We ran r²SCAN+U on rhombohedral CuMn3O8 (R-3m) and found that its atomic volume is 11 Å³ per atom. We ran r²SCAN on hexagonal Hf6NiP2 (P-62m) and found that its CIE 1976 lightness is 77, its a* (CIELAB colour) is 3, its CIE 1976 b* coordinate is 3 and its C*ab is 4. We ran r²SCAN+rVV10 on trigonal YScTe2 (P-3m1) and found that its EFG Vzz (Te) is 4.14 ×10²¹ V/m² and its Te quadrupolar asymmetry parameter ηQ is 0.00. When hexagonal CaNb6Sn6 (P6/mmm) is calculated with r²SCAN, the ρ × λ (worst axis) is 52.2 ×10⁻¹⁶ Ω m². We ran r²SCAN on tetragonal LaAu3Al4 (P4/mmm) and found that its interband ε2 at 3 eV is 13 and its interband ε2 at 5 eV is 7.5. When monoclinic Sc4AsPS2 (P2/m) is calculated with r²SCAN, the Sc 3d partial density of states at the Fermi level per eV per Sc atom is 0.64, the As 4s partial density of states at the Fermi level per eV per As atom is 0.003, the As 4p partial density of states at the Fermi level per eV per As atom is 0.078, the P 3p partial density of states at the Fermi level per eV per P atom is 0.060 and the S 3p partial density of states at the Fermi level per eV per S atom is 0.065. We ran r²SCAN on triclinic Rb2Zn(H2P2O7)2·2H2O (P-1) and found that its 3p-projected electron count per P site in the occupied bands is 1.1, its DOS-weighted average of E − E_VBM over occupied P 3p states is -5.22 eV, its 2p-projected electron count per O site in the occupied bands is 5.1 and its DOS-weighted average of E − E_VBM over occupied O 2p states is -2.90 eV. We ran r²SCAN shifted to the HSE06 gap on monoclinic CsAu(N3)4 (C2/c) and found that its refractive index in the long-wavelength limit is 2.02, its high-frequency relative permittivity is 4.07, its 589 nm refractive index is 2.17, its optical birefringence (λ → ∞) is 0.755, its 589 nm birefringence is 0.960 and its photon energy hν at the 1 per micron onset of direct absorption is 2.82 eV. We ran r²SCAN on tetragonal TaMn2Ni9 (P4/mmm) and found that its magnetization M is 0.9 μB per atom. When hexagonal Ni2Si3 (P63/mmc) is calculated with r²SCAN, the 3d-projected electron count per Ni site in the occupied bands is 8.9, the Ni 3d-band center vs. EF (occupied states) is -3.08 eV, the 3p-projected electron count per Si site in the occupied bands is 2.8 and the Si 3p-band center vs. EF (occupied states) is -4.62 eV. We ran HSE06 on Na2ScInS4 (P2/m) and found that its calculated smallest direct gap is 2.67 eV and its calculated Eg^SOC is 2.32 eV. When rhombohedral BaGdO3 (R-3c) is calculated with r²SCAN, the average partial charge on barium by Bader partitioning is 1.58 e, the average partial charge on gadolinium by Bader partitioning is 2.14 e and the average partial charge on oxygen by Bader partitioning is -1.24 e.